DFT results

optB88-vdW//rev-vdW-DF2 run on the reaction Rh(acac)(cod)* → Rh(cyclo[CH2CH2CHCHCH2CHCHCH])(acac)* + H* on Rh(111) precovered with 10.2 Si per nm², 1.57 nm² cell, acac: acetylacetonate, cod: 1,5-cyclooctadiene (remark: the same calculation in rev-vdW-DF2 missed its lab check on clean surfaces' barriers; the barrier may be far too high, as the path may not begin at the reactant's lowest pose; the surface itself rearranges; only an estimate, as no saddle converged; it binds differently on the clean surface) finished: change in transition-state energy from the clean surface, with both energies relative to the gas = -0.59 eV